At the DFT-r2SCAN level, rhombohedral Mg₂BiYO₆ (#146) shows a ΔE(VB1–VB2) of 0.01 eV.
According to r2SCAN+rVV10, monoclinic InGeF₃ (#8) has a ΔE(VB1–VB2) of 2.19 eV.